We ran r²SCAN on cubic CsRbZrCl<sub>6</sub> in F-43m and found that its V/N is 31.0 A^3/atom.
We ran PBE on monoclinic MgZnO<sub>2</sub>(010) in C2/m (6.0 Å thin film) and found that its VBM depth below vacuum is 4.95 eV.
When tetragonal Al<sub>2</sub>PAs(100) in P-4m2 (6.0 Å thin film) is calculated with PBE, the nearest-neighbor distance averaged over all atoms is 2.405 Å, the extent of the slab's atomic coordinates along the surface normal is 4.510 Å and the shortest nearest-neighbor distance is 2.356 Å.
When CoCu2 in Fm-3m is calculated with PBE, the spin polarisation of the electronic states near the Fermi level is -76.19 % and the maximum site-projected spin moment is 1.612 μ_B.